DFT results

With PET-MAD-S 1.6 (machine-learned potential), we obtain for AlSc₂N₃ (I4/mmm) (+1.5% uniaxial strain parallel to [001]) a lowest optical phonon at the zone centre (negative if imaginary) of 112.7 cm⁻¹.

Calculations on δ′-niobium mononitride with PBEsol yield a lowest optical phonon at the zone centre (negative if imaginary) of 178.2 cm⁻¹.

With r2SCAN+D4, we obtain for Cd2Mg2S3Se (Pmm2) a lowest optical phonon at the zone centre (negative if imaginary) of 45.82 cm⁻¹, a mean electronic relative permittivity of 4.693 and a long-wavelength refractive index (mean over directions) of 2.166.

With r²SCAN, we obtain for Li2SiS3 (Cc) a lowest optical phonon at the zone centre (negative if imaginary) of 99.37 cm⁻¹, a mean electronic relative permittivity of 4.048 and a long-wavelength refractive index (mean over directions) of 2.012.

With PBE0+SOC, we obtain for SnIn₂MgAs₄ (I-42m) (pressurized to 0.5 GPa) a lowest optical phonon at the zone centre (negative if imaginary) of 61.64 cm⁻¹.

With r²SCAN, we obtain for AlNbO₄ (aluminium niobate) (I4₁md) (+2.25% [001]/[100] shear strain) a lowest optical phonon at the zone centre (negative if imaginary) of 77.21 cm⁻¹.

Calculations on BaSbO3 (R3) with MACE-MPA-0 (machine-learned potential) yield a lowest optical phonon at the zone centre (negative if imaginary) of -87.63 cm⁻¹.

With r2SCAN+D3(BJ)-ATM, we obtain for AlPOTeSe2 (P1) a lowest optical phonon at the zone centre (negative if imaginary) of 49.20 cm⁻¹, a mean electronic relative permittivity of 5.704 and a long-wavelength refractive index (mean over directions) of 2.388.